Computed values

Sr2Fe3O3S2 in Pbam by GAM → magnetic moment 1.18 μB per atom
intermetallic WCo3 in R-3m by N12 → magnetic moment 0.20 μB per atom
lead yttrium iron oxide Pb2YFe3O8 in P4/mmm, in the Ba2YFe3O8 lattice by DFT (PBEsol) → magnetic moment 0.79 μB per atom
manganese platinum antimonide MnPt5Sb in P4/mmm by HSE06 hybrid DFT → magnetic moment 0.70 μB per atom
D03-ordered Fe3Al, (111) plane strained biaxially by +1% by r2SCAN meta-GGA → magnetic moment 1.88 μB per atom; vs observed: unstrained Fe3Al (Fm-3m): saturation moment per atom 1.3 μB
hafnium platinum vanadium sulfide HfPtVS6 in P-31m by rev-vdW-DF2 → magnetic moment 0.11 μB per atom
sodium praseodymium ruthenium hydride NaPrRuH6 in P4/nmm by GAM → magnetic moment 0.22 μB per atom
Ti3MoRu3Co in P4mm, +1% biaxial strain in the (100) plane by r2SCAN meta-GGA → magnetic moment 0.26 μB per atom
manganese nickel gallium nitride Mn2NiGaN in P4/mmm by r2SCAN-L → magnetic moment 0.76 μB per atom
NdOAt in P4/nmm by MS0 → magnetic moment 1.00 μB per atom
Mn6CN2 in P-31m by DFT-LDA (remark: doubtful: it relaxed to a cell whose proportions differ from the given one's by over 8%) → magnetic moment 0.00 μB per atom
lanthanum nickel platinum oxide La2NiPtO6 in C2/m, parallel (FM) spin order by WC → magnetic moment 0.20 μB per atom
intermetallic CoPt2Cu3 in Pmmm, (001) plane strained biaxially by +1% by r2SCAN-L → magnetic moment 0.40 μB per atom
intermetallic TiCo in Pm-3m, (110) plane strained biaxially by +2% by r2SCAN meta-GGA → magnetic moment 0.45 μB per atom
intermetallic TiMo2Co in Imm2, up-down-up-down spin configuration by DFT-LDA → magnetic moment 0.00 μB per atom
intermetallic Co5Al4 in I4/mmm by DFT-LDA → magnetic moment 0.22 μB per atom